DFT results

We ran r2SCAN meta-GGA on Co2Pd5PbSeS (space group I4mm) and found that its min. optical phonon freq. (Γ point) is 29 cm-1 and its highest Γ-point phonon frequency without LO–TO splitting is 296 cm-1.
When La2FeTiPN3 (space group P4/nmm) is calculated with r2SCAN meta-GGA, the min. optical phonon freq. (Γ point) is 62 cm-1 and the highest Γ-point phonon frequency without LO–TO splitting is 717 cm-1.
When CrTiN (space group P4/nmm) is calculated with r2SCAN meta-GGA, the min. optical phonon freq. (Γ point) is 184 cm-1 and the highest Γ-point phonon frequency without LO–TO splitting is 655 cm-1.